LaY6LuSi8 [Cm]; r²SCAN; mean atomic volume 22.2 Å³/atom
cinnabar-type mercuric oxide, Au at the Hg position (Au_{Hg}), 1/12 substitution; r2SCAN+D3(BJ); M_tot per cell 1 Bohr magnetons; highest spin magnetic moment among all atomic sites 0.318 Bohr magnetons
(100) ZrMn2B2 surface [I4/mmm, No. 139], thickness t = 11.8 Å; PBEsol; net spin moment 0.51 μB/atom
lead diselenide (PbSe2) [I4/mcm, No. 140], Lu at the Pb position (Lu_{Pb}), 1/8 substitution; LDA; calculated occupied-unoccupied gap 0.000 eV